At the PBE+D3(BJ) level, S2SeSn2Te in P3m1, no. 156 (+0.75% biaxial strain in the (0001) plane) shows a DOS within ~0.2 eV of E_F of 0.239 states/eV per atom, an energy relative to the unstrained structure of 0.823 meV per atom and an average in-plane normal stress (+ tensile, − compressive) of 0.795 GPa.
According to HSE06 hybrid DFT, CuF8Na4Pd in P-1, no. 2 (+2.4% biaxial strain in the (001) plane, other dimensions held) has a highest spin magnetic moment among all atomic sites of 0.813 μ_B.
According to DFT (PBE), CoLa2PtSi2 in Pmmn, no. 59 has a formation enthalpy of -0.83 eV per atom.
According to DFT (PBEsol), cubic spinel CdCr2O4 (spins ferromagnetic) has a magnetic moment of 0.86 μB per atom.
At the DFT (PBE) level, NbCrN2 in P-6m2 shows a magnetic moment of 0.19 μB per atom.
According to PET-MAD-S 1.6 (machine-learned potential), alpha-Zr (-1.2% biaxial strain in the (0001) plane) has a lowest zone-center optical phonon frequency (negative if imaginary) of 86.37 cm-1.
According to DFT-LDA, HfTaAlC in P-3m1 has a DOS within ~0.2 eV of E_F of 0.307 states/eV per atom.
According to HSE06 hybrid DFT, a nanosheet of Pt2STe has a theoretical band gap of 0.00 eV.
At the DFT-LDA level, InN2Sc in C2/m, no. 12 (-2.25% biaxial strain in the (001) plane) shows a theoretical band gap of 1.31 eV.
According to PET-OMat-S (machine-learned potential), C2NbSi2Sn in P3m1, no. 156 has a second-order elastic constant C11 of 165.7 GPa, a second-order elastic constant C12 of 125.4 GPa, a second-order elastic constant C13 of 80.82 GPa, a second-order elastic constant C33 of 331.6 GPa and a second-order elastic constant C44 of -126.5 GPa.
According to DFT (PBE), AlAsInP in R3m, no. 160 has a lowest zone-center optical phonon frequency (negative if imaginary) of 69.92 cm-1.
According to r2SCAN meta-GGA, N8Si3Zr3 in R3, no. 146 (+2.4% biaxial strain in the (0001) plane) has a unit cell dimension a of 9.463 Å, a unit-cell edge length c of 6.628 Å, a calculated density of 4.555 g/cc, an average nearest-neighbor distance of 1.810 Å, a shortest N nearest-neighbour distance of 1.705 Å and a maximum first-shell bond length around nitrogen of 1.982 Å.